| formula | symmetry | case | theory | remark | result |
|---|---|---|---|---|---|
| reaction RhCl(CO)2* → RhCl(CO)* + CO* on Si-terminated MnP-type RhSi(011) (axes b < a < c) precovered with 20.2 Rh per nm² | - | 1.58 nm² of surface per periodic cell | r²SCAN+rVV10//rev-vdW-DF2 | the same calculation in rev-vdW-DF2 missed its lab check on clean surfaces' barriers; the surface itself rearranges; an adsorbed state may be short-lived; it may split as it lands | activation energy from the adsorbed reactant 0.18 eV |
| amorphous form of In2O3 | - | O atom (bonded to 3 In; 3.15 Å from the defect) at interstitial H (charge -1; as H on metal; nearest metals In at 1.9 Å, In at 2.8 Å, In at 2.8 Å, In at 3.1 Å and In at 3.5 Å) | LAK on r²SCAN geometries | such values missed their lab check; a learned potential made the glass; usually not the lowest form at this charge; the sign means little, as η is near 1 | nuclear quadrupole coupling constant C_Q of ¹⁷O -3.28 MHz |
| a-SiO2 slab with a surface OH concentration of 4.1 per nm² | - | reaction O-H* + O-GeBr3* → (O)2GeBr2* + HBr (later ligand exchange; following O-H* + GeBr4 → O-GeBr3* + HBr; the grafted Ge is bonded to one O of the surface), calculated in a cell of 1.45 square nanometers | HSE06-D3(BJ)//r²SCAN+rVV10 with a ωB97M-V cluster correction | not checked against measurements; one patch of a glass that a learned potential made | E(separated products) − E(initial state) 0.97 eV; reaction energy to the adsorbed products, before desorption 0.74 eV; energy cost of releasing the product molecule from the surface into the gas phase 0.23 eV |
| hydroxylated m-ZrO2(-111) at a bridging OH coverage of 4.5 nm⁻² | - | F atom (bonded to C; one of 3 alike) of intact adsorbed CF3COOH, surface coverage 0.75 nm⁻² | r²SCAN ΔSCF on r²SCAN+rVV10 geometries | not checked against measurements; at best metastable, as a reacted form is lower; a bond of the surface opens | F 1s core-level shift (CLS) from the line of F bound to C in gas-phase CF3COOH -1.92 eV; initial-state contribution to the F 1s core-level shift relative to F bonded to C in gas-phase CF3COOH -0.58 eV; final-state relaxation contribution to the F 1s chemical shift from fluorine bonded to carbon in the free CF3COOH molecule -1.34 eV |
| gas-phase dissociation PtCl2(cod)⁺ → PtCl2 + cod⁺ | - | cod: 1,5-cyclooctadiene | ωB97M-V//ωB97X-D3(BJ) | not checked against measurements | energy change on dissociation at 0 K 3.02 eV |
| Ge(100)-(2×1) with one H on each dimer atom and adsorbed W(CO)6 | - | undissociated, 0.78 molecules/nm² | r²SCAN+rVV10 | - | E_def,surf 0.00 eV; adsorbate deformation energy 0.01 eV; interaction energy (E_int) of the distorted fragments, adsorbate and surface -0.47 eV; adsorption energy contribution from nonlocal vdW correlation -0.36 eV |
| (110)-oriented silicon with hydrogen surface termination outside the reaction site | - | band of the Si-H stretch of SiH bonded to three Si (2 modes per cell) beside the reacting site before the step SiH2Cl2(g) → SiH2Cl* + Cl* (at two bonded surface atoms (bare Si and bare Si)), cell covering 1.3 square nanometres | r²SCAN+rVV10 | - | intensity-weighted band center in the harmonic approximation 2145 cm⁻¹; Morse-estimated fundamental ν_01 2064 cm⁻¹; harmonic wavenumber after deuteration (H → D) 1542 cm⁻¹ |
| a single Nb adatom at an A step (with a square microfacet) of Cu(111) | - | - | transition-state theory on RPBE with r²SCAN+rVV10's prefactor | the same calculation in r2SCAN+rVV10 missed its lab check on barriers; the adatom is metastable, as it's lower once it enters or rearranges the surface; only a scale, as the barrier is under 3 kT | per-path rate constant for adatom hopping on the terrace at 25 °C 2.1e+11 s⁻¹; per-path rate constant for adatom hopping on the terrace at 100 °C 3.1e+11 s⁻¹; per-path rate constant for adatom hopping on the terrace at 250 °C 5e+11 s⁻¹; per-path rate constant for adatom hopping on the terrace at 400 °C 6.5e+11 s⁻¹ |
| cleavage of C2H2* to 2 CH* on Al/Co-terminated CoAl(110) at 4.4 AlCl nm⁻² precoverage | - | 0.91 nm² of surface per periodic cell | harmonic transition-state theory on optB88-vdW//rev-vdW-DF2 | the same calculation in rev-vdW-DF2 missed its lab check on clean surfaces' barriers; the barrier may be too high, as the path starts above the reactants' lowest state; any barrier to entering the layer is left out | log10 γ (reaction probability per gas-phase collision with the surface, no blocking by the layer, 300 °C) 0.0 |
| zinc-blende GaAs | F-43m, cubic | iron in an interstitial position, charge +2, spin 2, about C3v symmetry, nucleus: Fe with 4 As at 2.48 to 2.61 Å and 6 Ga at 2.86 to 3.00 Å, part of the defect and with the most spin | r²SCAN on HSE06 geometries | transition-metal guests' couplings missed their lab check; the orbital term is left out, and may be large | ⁵⁷Fe isotropic HFC constant -7.12 MHz; axial component T of the ⁵⁷Fe hyperfine tensor (A∥ = a_iso + 2T) -3.02 MHz |
| wurtzite GaN | - | arsenic–lithium complex (As_N–Li_Ga), ground-state configuration in each charge state | HSEsol | not checked against measurements | minimum principal component of the elastic dipole tensor, charge state -1, Fermi level at the valence band maximum (positive for expansion) 11.8 eV; middle principal elastic dipole moment at charge -1, Fermi level at VBM (sign convention: positive expands the crystal) 19.9 eV; P_max(q = -1, E_F = E_VBM), largest eigenvalue of the elastic dipole tensor (positive = expansion) 19.9 eV |
| In-Zn-O in the amorphous phase (In:Zn at. ratio 1:2) | - | O atom (neighbours Zn at 1.96 Å (which has 4 O), Zn at 2.01 Å (4 O), Zn at 2.02 Å (4 O), In at 2.13 Å (5 O)), quenched, defect-free, sample ID 6, 1 eV broadening applied, energy calibrant: measured ZnO peak | LAK with a full core hole on r²SCAN geometries | such values missed their lab check; a learned potential made the glass | onset energy of the oxygen K-edge NEXAFS spectrum at the 0.25 Mb level 532.13 eV; O K-edge absorption centroid position in the 528–548 eV window 538.36 eV; 1st peak energy in O K-XANES (of 2 peaks) 534.0 eV; position of the 2nd of 2 oxygen K-edge absorption peaks 539.1 eV |
| amorphous In-Ga oxide (In:Ga = 1:2) | - | Ga atom (bonded to 4 O; 2.95 Å from the defect) at an O vacancy (charge 0; the missing O was bonded to 3 In and 1 Ga; nearest metals In at 1.7 Å, Ga at 2.1 Å, In at 2.3 Å, In at 2.4 Å and Ga at 3.0 Å) | HSE06 on r²SCAN geometries | such values missed their lab check; a learned potential made the glass | ⁷¹Ga quadrupole coupling C_Q (eQV_zz/h) 26.3 MHz |
| freestanding (-111)-oriented monoclinic ZrO2 (P21/c) thin film with a thickness of 6 cation layers | - | with 2 H2O taken up on each face, doped with 1 La for Zr and 1 interstitial H per 44 Å² cell, dopants in the middle layers | r²SCAN+rVV10 | not checked against measurements; sensitive to the arrangement of H | doping-induced change in vacuum-level offset (absolute value) 0.36 eV |
| reaction SiH3N(CH3)2* → N(CH3)2* + SiH3* on Si-terminated NiSi2(111) precovered with 5.2 CH2CHCH2 per nm² | - | 1.15 nm² of surface per periodic cell | r²SCAN+rVV10//rev-vdW-DF2 | the same calculation in rev-vdW-DF2 missed its lab check on clean surfaces' barriers; the surface itself rearranges; the layer has a lower arrangement that the search missed; the barrier may be too high, as the path starts above the reactants' lowest state; the search may have missed a lower arrangement of the layer; the path may rise further; only an estimate, as no saddle converged | activation energy from the adsorbed reactant 2.54 eV |
| a (110) superlattice of perovskite CaTiO3 and CaHfO3 | - | 1 and 1 cation planes in turn, stress-free, space group P21/c, pseudocubic axes a ≤ b | DFT (LDA) | the same calculation in r2SCAN+rVV10 missed its lab check | soft phonon frequency for polarization along a 207 cm⁻¹; soft TO mode frequency for E ∥ b 139 cm⁻¹; frequency of the c-polarised soft phonon 168 cm⁻¹; fraction of the a-axis ionic permittivity due to the soft mode 0.33; Δε_soft/ε_ion along b 0.11; relative contribution of the soft mode to the lattice dielectric constant along c 0.20 |